First-principles data

r²SCAN+D3(BJ) predicts that Mo3 S1 Se7 V1 [Pm] has a ⟨dNN⟩ (V site, 6-fold coordination) of 2.471 Å.
r²SCAN+rVV10 gives VMo2PtSe8 [P2/m] a ⟨dNN⟩ (V site, 6-fold coordination) of 2.502 Å.